DFT results

the aqueous cleavage of the Si-N bond of Si(NH2)2(OH)-NHSiH3 (a cluster model of silicon nitride) by F⁻ with NH4⁺, 3 further explicit waters, etchant at 1 mol/L, its parts already together, an alternative to the lowest path found, associative path / PBE0-D3(BJ)/SMD//B3LYP-D4 (remark: this method missed its lab check; ωB97M-V's Si-N barriers are far below those from measured etch rates) / largest free energy barrier at 25 °C measured from the reactants or any preceding minimum: 47.9 kJ/mol
initial complex formed between RhCl(PF3) and CH4 in the gas phase before the oxidative-addition step that yields RhH(CH3)Cl(PF3), spin triplet / PW6B95-D3(BJ)//ωB97X-D3(BJ) (remark: not checked against measurements; a structure keeps a stray imaginary mode) / ΔH_298 with respect to the isolated reactants: -10.8 kJ/mol
oxidative attack of H2O2 on the Si–Ge bond of the Si(GeH3)3–GeH3 cluster model of SiGe in water, microsolvated by 3 additional H2O, c(etchant) = 1 mol/L, oxidation in multiple steps / ωB97M-V/SMD//B3LYP-D4 (remark: this method missed its lab check) / reactant-complex free energy at 25 °C, referenced to the free reactants: 28.8 kJ/mol / free energy of TS1 with respect to the isolated reactants at 25 °C (Si–O formation with 2 H transfers): 110.8 kJ/mol / Gibbs energy of the addition intermediate at 25 °C measured from the isolated reactants: 110.2 kJ/mol / G(TS2) − G(separated reactants) at 25 °C (TS2: Ge–O formation, Si–Ge and O–O cleavage): 135.3 kJ/mol / product-complex free energy at 25 °C, referenced to the free reactants: -381.0 kJ/mol
polar orthorhombic ZrO2, Sc_Zr / r2SCAN with HSE06 band edges (remark: a further charge may be stable; this method missed its lab check) / most positive stable charge state: 1 e / lowest stable charge state: -1 e
the gas-phase dissociative ionization e⁻ + FeCpCl(CO) → FeCpCl + CO⁺ + 2 e⁻ / ωB97M-V//ωB97X-D3(BJ) (remark: not checked against measurements; a ground state's spin is unsure) / thermodynamic threshold energy at 0 K: 14.43 eV
CH3CHCH2* → CH3CCH2* + H* on the Si-terminated tetragonal WSi2(112) surface / optB88-vdW//rev-vdW-DF2 (remark: not checked against measurements) / ΔE_rxn (species adsorbed separately): -0.02 eV
non-crystalline Al2O3 with 7.2 surface OH groups per square nanometer, reaction C4H7O2* + H* → nPrCOOH at a full inhibitor layer of butanoic acid (bound by nPrCOOH + OH* → C4H7O2* + H2O; 4.5 per nm²), 1.11 nm² supercell / transition-state theory on HSE06-D3(BJ)//r2SCAN+rVV10 (remark: r2SCAN+rVV10 missed its lab check on layers' densities and losses; one patch of a glass that a learned potential made; other bonds change too; the slab has a lower form) / Ea,des of the gaseous product at 250 °C (Arrhenius): 1.15 eV / log10 of the desorption rate constant of the gaseous product in s⁻¹ at 250 °C: 7.9
Ru in Fm-3m, [100] tensile deformation with full transverse and shear relaxation / r2SCAN meta-GGA / energy relative to the unstrained structure at 1% tensile strain: 1.4 meV atom⁻¹ / energy relative to the unstrained structure at 2.5% tensile strain: 8.5 meV atom⁻¹ / energy relative to the unstrained structure at 5% tensile strain: 33.7 meV atom⁻¹
twin boundary on the (102) plane of MnP-type NiSi / r2SCAN meta-GGA / minimum Ni–Ni separation: 2.59 Å / nearest-neighbor Ni-Si distance (shortest): 2.23 Å / minimum Si–Si separation: 2.34 Å
CH2CHCH* dissociation to CHCHCH* + H* at the (0001) surface of cobalt / rev-vdW-DF2 (remark: not checked against measurements) / ΔE_rxn (species adsorbed separately): -0.10 eV
CuAu-I GaAlAs2, Ru_i, ordered alloy / r2SCAN meta-GGA / ruthenium Bader net charge at a total defect charge of +2: -0.12 e / ruthenium Bader net charge at a total defect charge of +1: -0.23 e / ruthenium Bader net charge at a total defect charge of 0: -0.36 e / ruthenium Bader net charge at a total defect charge of -2: -1.08 e
bare TiN(100) versus amorphous Al2O3 with 7.2 OH per nm², initial uptake of dicarbonyl(methylcyclopentadienyl)(nitrosyl)molybdenum with no inhibitor, precursor pressure at the surface 10 Pa / transition-state theory on rev-vdW-DF2//r2SCAN+rVV10 (no better than guessing on published processes) (remark: this method missed its lab check on sticking probabilities; first steps on ideal surfaces, not a film's selectivity; one patch of a glass that a learned potential made; the slab has a lower form; this approach missed its lab check on selectivity; uptake on TiN(100) may be too high) / log10 of the uptake rate ratio, TiN(100) versus Al2O3, 150 °C: 10.3 / log10 of the uptake rate ratio, TiN(100) versus Al2O3, 250 °C: 9.2 / log10 of the uptake rate ratio, TiN(100) versus Al2O3, 350 °C: 8.6